formula; space group; system; functional; remark; result
single oxygen atom on the (100) face of silver; -; -; transition-state theory on r2SCAN+rVV10; this method missed its lab check on barriers; "per-path rate constant for hopping in the lowest-barrier direction at 25 °C 0.0018 s⁻¹; per-path rate constant for hopping in the lowest-barrier direction at 100 °C 2.2 s⁻¹; per-path rate constant for hopping in the lowest-barrier direction at 250 °C 7400 s⁻¹; per-path rate constant for hopping in the lowest-barrier direction at 400 °C 660000 s⁻¹"
La atom inserted into amorphous Ti38B25N37; -; starting positions at the largest voids, after relaxation, mean over sites; DFT (r2SCAN); "not checked against measurements; a learned potential made the glass"; solution energy relative to bulk La -0.15 eV
cleavage of the Si–C bond in Si(OH)F2-CH2SiH3 (model cluster for SiC or SiCO) by aqueous NH2O⁻; -; 3 additional explicit water molecules, 1 M etchant, associative mechanism; PBE0-D3(BJ)/SMD//B3LYP-D4; "this method missed its lab check; the change with temperature is unreliable"; decadic logarithm of the Eyring–Polanyi rate per bond in s⁻¹ at 80 °C with etchant at 1 mol dm⁻³ -4.3
HfO2; Pca21; Al on Hf's site next to Ta on Hf's site, charge -1, spin 1/2, about C1 symmetry; DD-PBE0 on HSE06 geometries; the electron may be partly the host's own; "total spin-up minus spin-down population of the Al atoms 0.00 electrons; total spin-up minus spin-down population of the Hf atoms 0.06 electrons; total spin-up minus spin-down population of the O atoms 0.23 electrons; total spin-up minus spin-down population of the Ta atoms 0.70 electrons"
hydroxylated α-cristobalite SiO2(101) (single silanols, 4.9 OH/nm²); -; reaction O-H* + Si(OMe)4 + NH3 → O-Si(OMe)3* + MeOH + NH3 (first ligand exchange), lateral cell size 1.63 nm²; rev-vdW-DF2//r2SCAN+rVV10; "r2SCAN+rVV10 missed its lab check on barriers; a lower path may exist"; "activation energy Ea measured from the adsorbed state 0.62 eV; barrier height measured from the separated reactants -1.03 eV; reverse energy barrier from the product state before desorption 0.60 eV; overall barrier height including desorption, max(Ej − Ei) over all states i and later states j 1.14 eV"
CH3CH2OH* + O* → CH3CH2O* + OH* on Ru(0001) (9.8 O/nm² precoverage); -; lateral cell area: 1.02 nm²; harmonic transition-state theory on RPBE//rev-vdW-DF2; -; log10 of the reverse reaction rate per site in s⁻¹ at unit coverages and 300 °C 12.4
pristine tantalum (110) substrate; -; "C atom (bonded to O and 2 C, and to Ta of the surface; one of 2 alike) of intact adsorbed hexafluoroacetylacetone (enol), 0.81 nm⁻² coverage"; RPBE ΔSCF on r2SCAN+rVV10 geometries; its lab check passed, but had no case like this; binding energy of the C 1s photoemission line (zero at the Fermi level, calibrated using one measured line) 285.83 eV
4H-silicon carbide; -; substitutional boron impurity at the silicon site next to a substitutional boron impurity at the silicon site, 4H polytype, charge -1, C1 symmetry, local vibrational mode: the highest of 5, mostly of atoms other than the defect's B and B, in a phonon gap; HSE06 at r2SCAN's lattice; its lab check passed, but had no case like this; wave number within the harmonic approximation 725 cm-1
C (carbon); Fd-3m, #227; substitutional palladium atom, charge -2, spin 1, about C3v symmetry, nucleus: C with 3 C at 1.47 to 1.49 Å and 1 Pd at 1.88 Å, 1.88 Å from the atom with the most spin, mean of 3 alike; hybrid DFT (HSE06); -; "¹³C hyperfine A-tensor eigenvalue closest to zero 1.37 MHz; middle principal component of the carbon-13 HFC tensor (ordered by magnitude) 2.79 MHz; A(¹³C) principal value (largest in magnitude) 49.1 MHz; core-polarization correction to the ¹³C Fermi-contact hyperfine coupling -19.4 MHz"
a parallel bilayer of GaSe-type AlSe on PtSe2 in AbC CaaC stacking; -; sites lettered from the bottom, anions in capitals, strained to a common lattice; r2SCAN+rVV10; not checked against measurements; "energy relative to AbC AbbA stacking 68.09 meV per unit cell; vertical distance between the nearest atomic planes of adjacent layers 3.902 Å; out-of-plane potential difference (top minus bottom, in vacuum) 89.1 mV"
Cl-modified Al(100) (3.1 Cl nm⁻² added to the bare surface); -; recoil ejection of AlCl from the surface, kick along the outward normal to the group fragment of 1 Al and 1 Cl as a whole, which has 1 Al-Al and 2 Al-Cl bonds to the surface and whose Al lies 1.87 Å below the highest atom, 1.27 nm² cell at 0 K; DFT (r2SCAN); -; mean Bader charge on the bonded Cl neighbors before the kick -0.87 e
reaction MoH2Cp2* → MoHCp2* + H* on Mo(111); -; -; rev-vdW-DF2; "this method puts whole depositions too far uphill; an adsorbate's ring lies on the surface, and has nearly left its metal"; energy change of the surface reaction, each species adsorbed on its own 0.04 eV
N2O adsorbed on bare Cu(100); -; coverage 0.99 per nm², intact; vdW-DF2; at best metastable, as a reacted form is lower in r2SCAN+rVV10; closest bonding distance of adsorbate N to surface Cu 1.97 Å
the gas-phase ligand exchange RuHCl(CO)3 + BH3 → RuH2(CO)3 + BH2Cl; -; -; collision-limit rate theory on PW6B95-D3(BJ)//ωB97X-D3(BJ); "not checked against measurements; no saddle was found, and the real rate may be far lower; the pair may be trapped as a complex"; "log10 rate constant (upper bound, cm3 molecule-1 s-1, 100 °C, high-P limit) -9.2; log10 rate constant (upper bound, cm3 molecule-1 s-1, 200 °C, high-P limit) -9.2; log10 rate constant (upper bound, cm3 molecule-1 s-1, 300 °C, high-P limit) -9.1; log10 rate constant (upper bound, cm3 molecule-1 s-1, 400 °C, high-P limit) -9.1"
Ti2N (dititanium nitride); P42/mnm, #136; vacancy-assisted calcium migration, substituting for Ti, as a complex with a vacant Ti site; PBEsol on r2SCAN geometries; "not checked against measurements; activation energies built on it missed their lab check"; "diffusion barrier along [001] 2.41 eV; upper limit on the migration energy for diffusion in all three dimensions 2.57 eV; highest transition-state energy among the impurity hops, referenced to the ground-state impurity–vacancy complex 0.61 eV"
Co (cobalt); Fm-3m, #225; freestanding [110]-oriented nanowire, 0.99 nm in diameter,, 18 atoms/cell; DFT-PBEsol; not checked against measurements; "formation energy per atom relative to the parent bulk crystal at 0 K 0.752 eV atom⁻¹; excess energy normalized by the nominal surface area at 0 K 2.86 J/m2"